Calculated properties

Nb3VC2Si2 (Pm, no. 6) was studied in SevenNet-l3i5 (machine-learned potential), where its lowest optical phonon frequency at Γ (imaginary shown as negative) equals 130.7 1/cm.